Calculated properties

r2SCAN+rVV10 gives the TiO2(110) (P4_2/mnm)/InP(110) interface a W_sep of 0.42 J/m2, a closest atomic contact across the interface of 1.61 Å and an interface dipole potential of 0.78 eV.
r2SCAN+rVV10 gives P-4m2 AlGaAs2(100) [zincblende (110)] on R3m BaTiO3(11-20) a W_sep of 1.66 J/m2, a closest atomic contact across the interface of 1.81 Å and an interface dipole potential of 1.88 eV.
r2SCAN with HSE06 band edges gives InAlP2(001) with a MgB2 overlayer (remark: this method failed its lab check) a Schottky barrier height for electrons of 0.48 eV and a Schottky barrier height for holes of 1.75 eV.
r2SCAN+rVV10 gives the WB(001)/MoSi2(001) interface a W_sep of 3.35 J/m2, a closest atomic contact across the interface of 2.31 Å and a work function of WB minus that of MoSi2 of 0.06 eV.